Within r²SCAN, cubic AlOsCoTi (space group No. 216) is found to have a SOC-corrected cohesive energy of 5.81 eV per atom. NZP-type KHf₂P₃O₁₂ was studied in r²SCAN, where its SOC-corrected cohesive energy equals 6.17 eV per atom.